First-principles data

Task: estimate the PBEsol ΔSCF on r²SCAN+rVV10 geometries result for an N atom (in C4H12N2Sn; bonded to 2 C and Sn; N-C 1.44 to 1.45 Å, N-Sn 2.02 Å) of reacted Sn(NMe2)4 (split into C4H12Cl2N2Sn (with Cl2 from the slab, with no bond to the surface) and 2 × C2H6N (on Si)) on Cl-terminated Si(100)-(2×1) (one Cl per dimer atom) (coverage 0.85 per nm²) (remark: not checked against measurements; other products may be lower).
Answer: N 1s core-level shift relative to N bonded to 2 C and Sn in gas-phase Sn(NMe2)4 0.07 eV

Task: estimate the HSE06 on r²SCAN geometries result for an In atom (neighbours O at 2.11, 2.15, 2.17, 2.17, 2.21 and 2.34 Å; nearest metal Zn at 3.06 Å; 5.49 Å from the defect) at an O vacancy holding one H (charge 0; as H on metal; the missing O was bonded to 1 In and 3 Zn; nearest metals In at 1.6 Å, Zn at 2.2 Å, Zn at 2.3 Å, Zn at 3.0 Å and In at 3.2 Å) in amorphous-phase InGaZnO4 (remark: not checked against measurements; a learned potential made the glass; it may ionize in a larger cell; this method's Ga and In couplings were 30 to 70% too small in two measured radicals; the isotropic part lacks core polarization; this form is never the stable one in HSE06).
Answer: Fermi contact term for ¹¹⁵In 191 MHz, ¹¹⁵In hyperfine coupling tensor principal component (smallest in magnitude) 186 MHz, principal ¹¹⁵In hyperfine coupling constant of intermediate magnitude 187 MHz and ¹¹⁵In hyperfine coupling tensor principal component (largest in magnitude) 200 MHz

Q: What does HSE06 ΔSCF on r²SCAN+rVV10 geometries give for an O atom (in ClMoO2; bonded to Mo, and to Hf of the surface) of reacted MoO2Cl2 (split into ClMoO2 (on Hf and O) and Cl (on Hf)) on bare m-HfO2(001) surface (coverage 0.95 per nm²) (remark: its lab check passed, but had no case like this; the surface is metastable, as it has a lower form; other products may be lower)?
A: The binding energy E_b of the oxygen 1s level with respect to the vacuum level of the surface without adsorbates (calibrated to one measured line) is 536.28 eV and the O 1s BE shift from the substrate signal is 0.23 eV.

Task: estimate the optB88-vdW//r²SCAN+rVV10 result for the reaction N-H* + Mo(NMe2)4 → N-Mo(NMe2)3* + HNMe2 (Mo(NMe2)4 = tetrakis(dimethylamido)molybdenum) on AlN(0001), with NH2 on three in four of the top Al atoms and NH3 on the rest (1.00 nm² cell) (remark: not checked against measurements; a structure isn't fully relaxed; its electronic state is in doubt; the polar slab has an unscreened field).
Answer: reaction energy from the separated reactants to the adsorbed products -0.82 eV and product desorption energy 0.51 eV

Q: What does transition-state theory on r²SCAN+rVV10 give for the reaction [C4H10O3P]* + Ru(PhEt)(Et-chd) → [C4H10O3P]Ru(PhEt)* + Et-chd (Ru(PhEt)(Et-chd) = (1-ethyl-1,4-cyclohexadiene)(ethylbenzene)ruthenium) at a full inhibitor layer of butylphosphonic acid (bound by BuPO3H2 + OH* → PC4H10O3* + H2O; 3.4 per nm²), less one molecule per cell, on amorphous SiO2 with 4.1 OH/nm² (1.45 nm² cell, gas at 10 Pa) (remark: not checked against measurements; a spectator ligand has slipped on or left its metal; from a constrained structure, not a true saddle; one patch of a glass that a learned potential made; the constraint may raise the top; the products lie above the transition state; the separated products may be too high; the slab has a lower form; with estimated vibrations)?
A: The log10 of the net turnover frequency in s⁻¹ at 150 °C, neglecting competing reactions is -24.8, the log10 of the net turnover frequency in s⁻¹ at 250 °C, neglecting competing reactions is -19.4 and the log10 of the net turnover frequency in s⁻¹ at 350 °C, neglecting competing reactions is -16.3.

Task: estimate the rev-vdW-DF2 result for SiH3F/Mo(321) (remark: this method missed its lab check; some starts fell apart, so it may be short-lived).
Answer: ΔE_ads (negative for stable adsorption) -2.31 eV and formation energy relative to HF(g), SiH4(g) and H2(g) -3.41 eV

Task: estimate the RPBE//rev-vdW-DF2 result for AlF3/W(110) (remark: the same calculation in rev-vdW-DF2 missed its lab check).
Answer: ΔE_ads (negative for stable adsorption) -1.31 eV and ΔE_f (vs. Al(s), HF(g), H2(g)) -4.82 eV

Task: estimate the ωB97M-V//ωB97X-D3(BJ) result for the gas-phase dissociation HfCl2Br2⁺ → HfCl2Br + Br⁺ (remark: not checked against measurements).
Answer: fragmentation energy at 0 K 5.61 eV

Q: What does ωB97M-V//ωB97X-D3(BJ) give for the gas-phase dissociation WO2S⁺ → WOS⁺ + O (remark: not checked against measurements)?
A: The fragmentation energy at 0 K is 5.04 eV.

Task: estimate the HSE result for an N atom (bonded to 1 Si at 1.80 Å and 3 Ga at 1.95 to 1.99 Å; 0.7 Å into the GaN from the interface) in a stack of Si3N4 on (1-100)-oriented GaN (remark: one small model of the interface).
Answer: ground-state IAO charge of N -0.90 e

Task: estimate the transition-state theory on ωB97M-V//r²SCAN+rVV10 result for the reaction O-H* + MoO2Cl2 → O-MoO2Cl* + HCl at a full inhibitor layer of benzenethiol (bound by PhSH + OH* → C6H5S* + H2O; 2.7 per nm²), less one molecule per cell, on amorphous Al2O3 with 7.2 OH per nm² (1.11 nm² cell, gas at 10 Pa) (remark: not checked against measurements; one patch of a glass that a learned potential made; the slab has a lower form; with estimated vibrations).
Answer: log10 of the rate constant from the adsorbed state in s⁻¹ at 400 °C 3.1

Task: estimate the harmonic transition-state theory on RPBE//rev-vdW-DF2 result for surface decomposition of OSiO* to SiO* + O* on the Al termination of θ-CuAl2(001) (remark: the surface itself rearranges).
Answer: log₁₀ of the forward rate constant k_f (s⁻¹) at 200 °C 6.9, log₁₀ of the forward rate constant k_f (s⁻¹) at 300 °C 8.0 and log₁₀ of the forward rate constant k_f (s⁻¹) at 400 °C 8.8

Q: What does r²SCAN give for a Ga atom (neighbours O at 1.85, 1.88, 1.89 and 1.96 Å; nearest metal Ga at 2.93 Å; 5.03 Å from the defect) at an O vacancy holding two H (charge +1; as H2; the missing O was bonded to 3 Ga; nearest metals Ga at 1.9 Å, Ga at 2.4 Å, Ga at 2.8 Å, Ga at 3.0 Å and Ga at 3.2 Å) in a-In–Ga–Zn–O with cation ratio In:Ga:Zn = 1:4:1 (remark: not checked against measurements; a learned potential made the glass; this method's Ga and In couplings were 30 to 70% too small in two measured radicals; the isotropic part lacks core polarization; this form is never the stable one in HSE06)?
A: The ⁶⁹Ga isotropic HFC constant is 58.7 MHz, the principal hyperfine parameter A_ii(⁶⁹Ga), smallest by absolute value is 57.3 MHz, the intermediate-magnitude principal component of the gallium-69 hyperfine interaction is 57.5 MHz and the principal value of A(⁶⁹Ga) with the largest magnitude is 61.3 MHz.

Q: What does TASK on r²SCAN geometries give for Ga-doped Ge (Fd-3m, 3.12 at.% substitutional Ga, 1.4×10²¹ cm⁻³) (periodic array of neutral dopants, at the undoped r2SCAN lattice, no spin-orbit coupling, conduction band edge taken at L) (remark: the same calculation in HSE06 missed its lab check)?
A: The optical bandgap increase of the undoped host with as many holes in a homogeneous neutralizing background is 0.988 eV, the optical effective mass m*_opt of the dopant-free host with as many holes and a uniform neutralizing background is 0.299 m0 and the unscreened Drude plasma frequency of the pure host with equivalent jellium-compensated hole doping is 2.51 eV.

Q: What does transition-state theory on HSE06-D3(BJ)//r²SCAN+rVV10 give for the reaction Mo(MeCp)(CO)2(NO) → Mo(MeCp)(CO)(NO)* + CO (Mo(MeCp)(CO)2(NO) = dicarbonyl(methylcyclopentadienyl)(nitrosyl)molybdenum) at a full inhibitor layer of acetylacetone (enol) (bound by Hacac + NH2* → C5H7O2* + NH3; 3.4 per nm²), less one molecule per cell, on amorphous Si3N4 with 4.3 NH2 and 4.3 NH per nm² (1.16 nm² cell, gas at 10 Pa) (remark: not checked against measurements; an unconfirmed saddle; its edge-sharing tetrahedra may be unusually reactive; one patch of a glass that a learned potential made; the slab has a lower form; with estimated vibrations)?
A: The log10 of the rate constant from the adsorbed state in s⁻¹ at 250 °C is -12.6.

Task: estimate the PW6B95-D3(BJ)//ωB97X-D3(BJ) result for the reactant complex of the gas-phase reaction MoO2Br2 + SiF(OH)(OSiH3)2 → MoO2(OSiF(OSiH3)2)Br + HBr (singlet; second reactant: a molecular model of a silanol beside a fluoride; surface modeled: silica) (remark: not checked against measurements).
Answer: relative enthalpy ΔH at 298 K (isolated reactants taken as zero) -47.8 kJ mol⁻¹

Q: What does r²SCAN give for Y3Zn11 (Immm) (r2SCAN structure, axes a < b < c)?
A: The Fermi velocity averaged over the Fermi surface is 5.80 ×10⁵ m/s.

Task: estimate the r²SCAN+rVV10 result for EtSH adsorbed on a free sheet of graphene (coverage 0.77 per nm², intact).
Answer: surface distortion energy 0.00 eV, adsorbate distortion energy 0.00 eV, interaction energy of the deformed adsorbate and surface -0.32 eV and dispersion component of the adsorption energy from the nonlocal correlation functional -0.20 eV

Task: estimate the r²SCAN with spin–orbit coupling result for SrPtIn2 (Cmcm) (r2SCAN structure, axes a < c < b).
Answer: Sharvin conductance per unit area through the (001) plane 0.410 ×10¹⁵ S/m², Sharvin conductance per unit area through the (100) plane 0.400 ×10¹⁵ S/m², Sharvin conductance per unit area through the (010) plane 0.280 ×10¹⁵ S/m², Sharvin conductance per unit area through the (110) plane 0.383 ×10¹⁵ S/m², Sharvin conductance per unit area through the (101) plane 0.392 ×10¹⁵ S/m² and Sharvin conductance per unit area through the (011) plane 0.387 ×10¹⁵ S/m²

Task: estimate the TASK on r²SCAN geometries result for GaN (space group P6_3mc) doped with 6.1×10²⁰ cm⁻³ of Ge replacing 1.39% of the Ga atoms (periodic array of neutral dopants, at the undoped r2SCAN lattice, no spin-orbit coupling) (remark: the same calculation in HSE06 missed its lab check).
Answer: calculated E_g(charged) − E_g(neutral) for the undoped host with as many extra electrons in jellium -0.024 eV, blue shift of the absorption edge of the undoped host at the same electron concentration in jellium 1.050 eV, Drude effective mass of the pure host with as many conduction electrons on a homogeneous positive background 0.362 m0 and bare free-carrier plasmon energy of the impurity-free host with the same number of added electrons in jellium 1.53 eV

Q: What does r²SCAN give for interstitially incorporated sodium at the prismatic fault with (11-20) habit plane in zinc monoxide (P6_3mc) (with a shift of 1/2[1-101], charge +1)?
A: The sodium Bader net charge at the most energetically favourable site within the fault is 0.86 e, the nearest-neighbour distance of Na at the lowest-energy site in the fault is 2.297 Å, the sodium Bader net charge away from the fault (bulk-like site) is 0.82 e and the nearest-neighbor distance of Na far from the fault is 2.152 Å.

Q: What does r²SCAN-D4//ωB97X-D3(BJ) give for the gas-phase reaction HCl + Si(NH2)(OSiH3)3 → NH3 + SiCl(OSiH3)3 (second reactant: a molecular model of an amino group on oxide; surface modeled: silicon oxynitride) (remark: not checked against measurements)?
A: The Δ‡H at 298 K (singlet PES, referenced to separated reactants) is -0.7 kJ mol⁻¹.

Q: What does ωB97M-V//ωB97X-D3(BJ) give for the gas-phase dissociative ionization e⁻ + Si(SiH3)Cl2 → SiCl2⁺ + SiH3 + 2 e⁻ (remark: not checked against measurements)?
A: The thermodynamic threshold energy at 0 K is 11.03 eV.

Q: What does r²SCAN with HSE06 band edges give for lanthanum-site cerium (Ce_La) in hexagonal lanthanum sesquioxide (with the pure elements as reservoirs) (remark: not checked against measurements)?
A: The defect formation energy at mid-gap is -0.40 eV and the q minimizing the formation energy E_f(q) at E_F = E_g/2 above the VBM is 1 e.

Q: What does a collision-limit estimate on ωB97M(2)//PBE0-D3(BJ) give for the gas-phase reaction [Li(OMe)]2 → 2 Li(OMe) (remark: not checked against measurements)?
A: The upper limit of log10 k∞ (k∞ in s⁻¹) at 200 °C is -9.4, the upper limit of log10 k∞ (k∞ in s⁻¹) at 300 °C is -4.9 and the upper limit of log10 k∞ (k∞ in s⁻¹) at 400 °C is -1.7.

Task: estimate the rev-vdW-DF2//r²SCAN+rVV10 result for MoO2Cl2 adsorbate on the clean (110) face of rutile-structured SnO2 (coverage 0.78 per nm², reacted: split into MoO2Cl (on O and Sn) and Cl (on Sn), 1 Mo-Cl bond opened) (remark: not checked against measurements; depends on the slab's thickness; other products may be lower).
Answer: adsorption energy of the reacted state relative to the gas-phase molecule (negative if exothermic) -2.69 eV

Q: What does optB88-vdW//r²SCAN+rVV10 give for the reaction C5H14NSi* + H2O → SiMe3(NMe2) + OH* at a full inhibitor layer of (dimethylamino)trimethylsilane (bound by SiMe3(NMe2) → SiC5H14N* + ½ H2; 1.9 per nm²) on pristine Ru(0001) (1.57 nm² cell) (remark: r2SCAN+rVV10 missed its lab check on layers' densities and losses)?
A: The surface reaction barrier starting from the adsorbed state is 0.89 eV, the apparent activation energy relative to the separated reactants is 0.48 eV, the reaction energy from the separated reactants to the adsorbed products is -0.40 eV, the overall reaction energy, separated reactants to separated products is 0.64 eV, the E(separated products) − E(separated reactants), with the surface annealed is 0.60 eV and the product desorption energy is 1.04 eV.

Q: What does ωB97M-V//ωB97X-D3(BJ) give for the gas-phase dissociative ionization e⁻ + Rh(MeCp)(cod) → Rh(cod) + MeCp⁺ + 2 e⁻ (cod: 1,5-cyclooctadiene) (remark: not checked against measurements; a ground state's spin is unsure)?
A: The thermodynamic threshold energy at 0 K is 11.91 eV.

Q: What does optB88-vdW//rev-vdW-DF2 give for the reaction CoCp2* → Co(cyclo[CCHCHCHCH])(Cp)* + H* on Al/Co-terminated CoAl(110) (remark: the same calculation in rev-vdW-DF2 missed its lab check; the program warned about an electronic state)?
A: The activation energy from the adsorbed reactant is 0.09 eV.

Q: What does r²SCAN + T-matrix and Boltzmann transport give for gallium-site strontium (Sr_Ga) in α-gallium mononitride (charge -1, no free-carrier scattering, 1e20 defects/cm³, averaged over directions) (remark: this method missed its lab check on dopants that give free carriers; the defect's scattering is probably a little low)?
A: The κ_lat at room temperature with boundary scattering (L = 20 nm) is 16.3 W/m-K, the κ_lat at room temperature with boundary scattering (L = 100 nm) is 35.3 W/m-K and the κ_lat at room temperature with boundary scattering (L = 1000 nm) is 60.3 W/m-K.

Task: estimate the optB88-vdW//rev-vdW-DF2 result for cyclo[CH(SiCl3)CHCHCHCH]* decomposition to adsorbed cyclopentadienyl and SiCl3* over Si-terminated tetragonal MoSi2(112) (remark: not checked against measurements; the surface itself rearranges).
Answer: surface reaction energy ΔE, each adsorbate in its own cell -0.11 eV

Task: estimate the HSE06 on r²SCAN geometries result for an O atom (neighbours Zn at 1.93 Å (which has 4 O), In at 2.10 Å (5 O), In at 2.20 Å (6 O); 2.71 Å from the defect) at an O vacancy (charge +1; the missing O was bonded to 1 In, 1 Ga and 1 Zn; nearest metals In at 2.3 Å, Zn at 2.3 Å, Ga at 2.6 Å, Zn at 3.2 Å and Ga at 3.6 Å) in a-In–Ga–Zn–O with cation ratio In:Ga:Zn = 1:3:2 (remark: a learned potential made the glass; it may ionize in a larger cell; this form is never the stable one in HSE06).
Answer: s contribution to the local spin moment in the PAW sphere 0.008 electrons and p-projected spin density integrated over the atomic PAW sphere 0.058 electrons